Task: estimate the r2SCAN+rVV10 result for CsZnUS3 (space group Cmcm, orthorhombic).
Answer: Cs 5p electron count per atom (filled states) 6.0, occupied Cs 5p band center relative to the valence band maximum -10.19 eV, Zn 3d electron count per atom (filled states) 10, occupied Zn 3d band center relative to the valence band maximum -8.81 eV, U 6d electron count per atom (filled states) 2.1 and U 5f electron count per atom (filled states) 3.2